{"compound": "Al2O3 on As-terminated In0.5Ga0.5As(001)", "system": "As dangling bond (backed by one As, one Ga and one In) with O in place of the As (charge 0; 1.5 Å into the In0.5Ga0.5As from the interface; nearest its centre are O at 0.0 Å, As at 1.8 Å and In at 2.1 Å) in a stack", "method": "PBEsol on HSE06 geometries", "remark": "atoms' shifts narrowly missed their lab check; one small model of the interface; the alloy is an ordered stand-in", "defect-induced As 3d BE shift in the initial-state approximation (one atom, 3.6 Å from the defect center) [eV]": 0.11, "defect-induced As 3d BE shift in the initial-state approximation (one atom, 3.9 Å from the defect center) [eV]": -0.08, "defect-induced In 3d BE shift in the initial-state approximation (one atom, 3.9 Å from the defect center) [eV]": -0.02, "defect-induced O 1s BE shift in the initial-state approximation (one atom, 4.2 Å from the defect center) [eV]": -0.03, "defect-induced As 3d BE shift in the initial-state approximation (one atom, 4.3 Å from the defect center) [eV]": 0.03, "defect-induced O 1s BE shift in the initial-state approximation (one atom, 4.4 Å from the defect center) [eV]": -0.02}